DD-r2SCAN gives the W-Si pair (W(Hf)–Si(Hf)) in m-hafnium oxide (total magnetic moment 1 μB for q = +1 and 2 μB for q = 0, metastable configuration at q = +1) (remark: the host also self-traps holes; such values missed their lab check) a vertical emission energy if radiative (hole capture at charge 0) of 2.72 eV and a vertical photoionization energy (hole release from charge +1) of 4.62 eV.
DFT (r2SCAN) gives vanadium incorporated on the Ti sublattice in anatase titanium dioxide (No. 141) (total magnetization (μB): 1 for q = 0, 2 for q = -1) (remark: the host also self-traps holes; such energies were too low in their lab check) a vertical emission energy if radiative (hole capture at charge -1) of 1.79 eV.
DFT (r2SCAN) predicts that Pt incorporated on the Zr sublattice (Pt(Zr)) in monoclinic zirconia (No. 14) (total magnetic moment 1 μB for q = -3 and 0 μB for q = -4, metastable configuration at q = -4) (remark: one charge is never the lowest (negative U); it has rearranged away from the named sites; the host also self-traps holes; such energies were too low in their lab check) has a vertical emission energy if radiative (hole capture at charge -4) of 2.34 eV.
HISS gives Ga incorporated on the Si sublattice (Ga(Si)) in β-silicon carbide (total magnetization (μB): 1 for q = 0, 0 for q = -1) (remark: such values missed their lab check) a vertical emission energy if radiative (electron capture at charge 0) of 1.72 eV and a vertical photoionization energy (hole release from charge 0) of 1.03 eV.
hybrid DFT (HSE06) gives Ag incorporated on the Hf sublattice (Ag(Hf)) in HfZrO4 (HZO) (No. 7) (total magnetization (μB): 1 for q = 0, 0 for q = -1) (remark: the host also self-traps holes; such energies were too low in their lab check) a vertical emission energy if radiative (hole capture at charge -1) of 0.22 eV and a vertical photoionization energy (hole release from charge 0) of 2.51 eV.